DFT results

Formula & Space group & Case & Theory & Result & experiment \\
\hline
bixbyite Al2O3 & Ia-3 & - & HSE06 & calculated smallest direct band-gap energy E$_{g}$,dir 7.40 eV; mass per unit volume 3.88 g/cm^3; energy relative to the most stable decomposition products 37 meV atom⁻¹ & Al2O3 (phase not stated): density = 3.99 g/cm³ (298 K); Al2O3 (α (sapphire), R-3c): band gap = 8.8 eV \\
MnO$_{12}$V$_{5}$ & P2/c & - & r2SCAN+U & lowest zone-center optical phonon frequency 72 cm⁻¹ & - \\
Rh$_{2}$Si$_{2}$Y & I4/mmm & - & r2SCAN & bulk elastic modulus 165 GPa & - \\
ordered In$_{0.25}$Ga$_{0.75}$N & P6$_{3}$mc & (21$\bar{3}$0) slab & r2SCAN & surface formation energy 1.8 J/m² & - \\
Cs4CuTa3F22 & P-1 & - & HSE06 & calculated smallest direct band-gap energy E$_{g}$,dir 4.32 eV; calculated fundamental gap including spin–orbit effects 4.29 eV & - \\
AlCuPd$_{2}$Zn$_{2}$ & P4/mmm & - & r2SCAN & bulk elastic modulus 153 GPa & - \\
BaLiMgNaP$_{2}$ & Pmc2$_{1}$ & - & r2SCAN & bulk elastic modulus 43 GPa & - \\
ordered InSe$_{0.5}$S$_{0.5}$ & Cc & - & r2SCAN+rVV10 & ΔH$_{f}$ -0.7 eV per atom & - \\
O$_{6}$PbV$_{2}$ & C2/m & - & r2SCAN+U & net magnetization 0.0 μB/atom & - \\
CuCdAlTe3 & Cm & - & derived from AMSET without the carriers' screening of phonons (r2SCAN's bands fitted to HSE06's, with spin-orbit coupling), and from the phonons' Boltzmann equation (r2SCAN+rVV10) & maximum figure of merit zT under electron doping at 300 K based on the computed lattice thermal conductivity 0.02 & - \\
AsC$_{4}$Li$_{4}$ & P2$_{1}$/m & - & PBEsol & mean atomic volume 12 Å^3/atom & - \\
AsGaSeSi & R3m & - & r2SCAN & calculated smallest direct band-gap energy E$_{g}$,dir 1.91 eV & - \\
Ca$_{2}$MgTe$_{3}$ & P2/m & - & r2SCAN+rVV10 & bulk elastic modulus 36 GPa & - \\
BiCs$_{2}$Li & P6$_{3}$/mmc & - & HSE06+D3 & ΔH$_{f}$ -0.5 eV per atom & - \\
GeInPSi & R3m & - & r2SCAN+rVV10 & net magnetization 0.0 μB/atom & - \\
Mo3N2 & Fddd & - & Meep, on r2SCAN & WGP ER (λ = 365 nm) 45.5 dB; TM transmittance of the wire-grid polarizer at 365 nm 61 % & - \\